* CuAgB2C8N8 (F-43m): B1WC median of the energy distribution of optical transitions 9.431 eV